* monoclinic dysprosia [C2/m]: DFT-r2SCAN theoretical density 9.06 g/cc, decomposition energy (negative if stable) 26 meV per atom [expt.: Dy2O3 (Ia-3): density = 8300 kg/m³]
* PbThF6 [P-6m2]: r2SCAN+rVV10 formation enthalpy -3.73 eV/atom
* TcCoAl4 [F222]: DFT-r2SCAN theoretical density 5.45 g/cc, decomposition energy (negative if stable) 42 meV per atom, cohesive energy 4.69 eV/atom
* La2RuI2 [R3m]: optB86b-vdW V/N 33.6 Å³/atom
* Ge2SeS [P21/m]: r2SCAN+D4 theoretical density 4.71 g/cc, decomposition energy (negative if stable) 23 meV per atom
* ThHfSi [I4/mmm], (001) surface: DFT-r2SCAN γ_surf 0.98 J m-2
* ⅔ H + ⅓ SH on Si(111): DFT-HSE06 vacuum level relative to the conduction band minimum 4.15 eV
* Na2LiLaV2O8 [P-3m1]: DFT-r2SCAN net spin moment 0.00 μB/atom
* PbMgF6 [R-3]: DFT-HSE06 calculated bandgap energy 5.43 eV
* FeIn(BO3)2 [R-3]: r2SCAN+U highest magnetic moment on any atom 4.08 μ_B, magnetic polarization J 0.00 T, FM stabilisation energy against the most favourable competing order -7 meV per magnetic atom
* MgSiO3 [C2221]: DFT-r2SCAN formation enthalpy -2.96 eV/atom [expt.: MgSiO3 (phase not stated): formation enthalpy = -1548 kJ/mol (298 K)]
* Zr3V2As3 [P4/nmm], (001) surface: r2SCAN+rVV10 WF 4.36 eV